Simulation summary

compound	space group	system	theory	result
SnInZnN3	Cc, No. 9	-	HSE06 hybrid DFT	calculated Eg^dir 1.04 eV
MnF3	C2221	start: HSE06	G0W0@HSE06	G₀W₀(HSE06) fundamental gap 3.95 eV; smallest direct QP gap between same-spin bands from one-shot GW on HSE06 4.09 eV; energy separation between spin-up and spin-down conduction band minima from one-shot GW on HSE06 2.42 eV; splitting between majority- and minority-spin valence band edges in HSE06-based G0W0 2.96 eV
Pb2Ni2Mg13	Immm, No. 71	-	r2SCAN meta-GGA	mass density 3.88 g/cm3; E_hull (compound itself excluded from the hull) 56 meV atom⁻¹; cohesive energy 2.24 eV atom⁻¹; D(EF) 0.42 per eV per atom
Li3Ga3B4O12	I-43d, No. 220	-	r2SCAN meta-GGA	mass density 2.74 g/cm3; E_hull (compound itself excluded from the hull) 52 meV atom⁻¹; cohesive energy 5.64 eV atom⁻¹
BaRuO2N	Cmcm	-	r2SCAN+rVV10	largest local moment 0.13 μ_B; spontaneous magnetization 0.04 T; magnitude of the spin polarisation P at the Fermi energy 65 %; energy of the lowest non-ferromagnetic order relative to the ferromagnetic state 11 meV per magnetic atom
PtNbTi2	Ama2, No. 40	-	r2SCAN meta-GGA	mass density 9.75 g/cm3; E_hull (compound itself excluded from the hull) -38 meV atom⁻¹; cohesive energy 6.02 eV atom⁻¹; D(EF) 0.59 per eV per atom
GaCuI4	I-4, No. 82	-	HSE06, on r2SCAN+rVV10's cells	pressure coefficient of the HSE06 band gap -202.1 meV per GPa
ScCN2Cl	Cmmm, No. 65	-	r2SCAN meta-GGA	cell volume per atom 16.7 Å3/atom